Simulation summary

- B2 O6 Pb1 Zr1 (space group R-3, No. 148), under an applied pressure of 12 GPa: HSE06 hybrid DFT change in cell volume -9.176 %
- hematophanite (Pb$_{4}$Fe$_{3}$O$_{8}$Cl), under an applied pressure of 3 GPa: r2SCAN meta-GGA change in cell volume -2.969 %
- O4 Ti1 Zr1 (space group I4$_{1}$md, No. 109), under an applied pressure of 3 GPa: DFT (PBEsol) change in cell volume -1.377 %
- C$_{6}$H$_{4}$ClNO (space group P2$_{1}$, No. 4), under an applied pressure of 0.5 GPa: r2SCAN+D3(BJ) (remark: doubtful) change in cell volume -7.010 %
- Sn3 Te5 Zn2 (space group R-3m, No. 166), under an applied pressure of 6 GPa: r2SCAN meta-GGA change in cell volume -9.338 %
- Hf3 N2 Zr3 (space group R32, No. 155), under an applied pressure of 3 GPa: r2SCAN meta-GGA change in cell volume -1.900 %
- Se3 Te3 Ti1 Zr2 (space group P3m1, No. 156), under an applied pressure of 3 GPa: r2SCAN+D3(BJ) change in cell volume -7.631 %
- Pb1 Sn2 Te4 Zn1 (space group P4mm, No. 99), under an applied pressure of 6 GPa: r2SCAN meta-GGA change in cell volume -11.07 %
- Cl10 Li1 Na1 Sn4 (space group I422, No. 97), under an applied pressure of 4 GPa: r2SCAN meta-GGA change in cell volume -14.00 %
- Xe (space group P63/mmc), at 8 GPa: HSE06+D3 change in cell volume -48.55 %
- Nb1 Ru3 Ta2 (space group P4/mmm, No. 123), under an applied pressure of 10 GPa: r2SCAN meta-GGA change in cell volume -3.754 %
- Ag2 Cu4 Ni1 (space group R3m, No. 160), under an applied pressure of 5 GPa: r2SCAN meta-GGA change in cell volume -3.165 %
- Ga2AlN2P (space group P3m1), at 10 GPa: r2SCAN meta-GGA change in cell volume -6.129 %
- Co1 F6 Ga1 (space group R-3, No. 148), under an applied pressure of 7.5 GPa: r2SCAN meta-GGA change in cell volume -11.22 %
- RhCu7 (space group P-6m2), at 7.5 GPa: r2SCAN meta-GGA change in cell volume -4.542 %
- Ca4 Cd1 Sn2 (space group R-3m, No. 166), under an applied pressure of 8 GPa: r2SCAN meta-GGA change in cell volume -15.39 %
- Co3 Ru2 Si10 (space group R-3m, No. 166), under an applied pressure of 2.5 GPa: r2SCAN meta-GGA change in cell volume -1.249 %
- Nb1 Pt2 S1 Se5 (space group P3m1, No. 156), under an applied pressure of 2 GPa: r2SCAN+D3(BJ) change in cell volume -5.065 %
- Ir5 P5 Ta4 (space group I-4, No. 82), under an applied pressure of 4 GPa: HSE06 hybrid DFT change in cell volume -1.918 %
- Cu1 Si1 Y1 (space group P4/nmm, No. 129), under an applied pressure of 6 GPa: r2SCAN meta-GGA change in cell volume -5.220 %
- Sb3 Te4 (space group R-3m, No. 166), under an applied pressure of 4.5 GPa: r2SCAN+D3(BJ) change in cell volume -8.513 %
- Cr1 Mn6 Mo3 V2 (space group I4mm, No. 107), under an applied pressure of 1.5 GPa: r2SCAN meta-GGA change in cell volume -0.532 %
- Ag1 Ca2 Cl6 Li1 (space group R3, No. 146), under an applied pressure of 1 GPa: HSE06 hybrid DFT change in cell volume -3.063 %
- Cd1 F4 Pb1 (space group P4/mmm, No. 123), under an applied pressure of 10 GPa: HSE06 hybrid DFT change in cell volume -8.840 %
- InGa7Te2Se6 (space group P3m1), at 6 GPa: r2SCAN+D3(BJ) change in cell volume -12.28 %
- Se5 Sn1 Zn4 (space group I4/mmm, No. 139), under an applied pressure of 5 GPa: r2SCAN meta-GGA change in cell volume -5.983 %
- CaNiO2 (space group P4/mmm), at 4 GPa: r2SCAN meta-GGA change in cell volume -2.864 %
- Au1 Bi4 Pd2 (space group R-3m, No. 166), under an applied pressure of 1 GPa: r2SCAN meta-GGA change in cell volume -1.130 %
- Ni1 Ta7 (space group I4/mmm, No. 139), under an applied pressure of 1.5 GPa: r2SCAN meta-GGA change in cell volume -0.715 %
- C1 S14 (space group R-3m, No. 166), under an applied pressure of 4 GPa: HSE06+D3 change in cell volume -23.47 %
- Al3 Ba2 In5 (space group P-4m2, No. 115), under an applied pressure of 1 GPa: r2SCAN meta-GGA change in cell volume -2.091 %
- Cs3 Se4 Ta1 (space group I-42m, No. 121), under an applied pressure of 1.5 GPa: HSE06 hybrid DFT change in cell volume -9.073 %